Compound, Space group, System, Method, Result
In₂GaAlSb₄, #115, "Cd_{In} (site 2 of 3), 1 out of 8", r2SCAN+D3(BJ), substitution energy E_sub 0.66 eV
WV2O6, P42/mnm, "(001) surface, 8.6 Å film", BEEF-vdW, total magnetic moment per atom 0.44 Bohr magnetons per atom